Formula, Symmetry, Method, Remark, D_calc [g cm⁻³]
La2PtCuAs2O2, P-4m2, DFT (r2SCAN), -, 8.11
Ag2SnSbS4, Pmn21, r²SCAN+rVV10, -, 5.82
GaTa(PO4)2(SO4), Cc, DFT (r2SCAN), -, 3.88
Tm3Co11B4, P6/mmm, DFT (r2SCAN), -, 9.59
Sr2Rh4Bi3Sb, P-4m2, DFT (r2SCAN), -, 9.38
BiSc6O12, R-3, DFT (r2SCAN), -, 4.98
double perovskite Sr2YbSbO6, -, DFT (r2SCAN), -, 6.81
K2TaNbO6, P4mm, DFT (r2SCAN), -, 5.80
CrO(SO4), Pnma, r²SCAN+U, -, 3.48
NiPd4Zn3, P4/mmm, DFT (r2SCAN), elastically unstable, 10.4
SrAl12O19, P63/mmc, DFT (r2SCAN), -, 4.03
Ba2AlTeO6, R-3m, DFT (r2SCAN), -, 6.13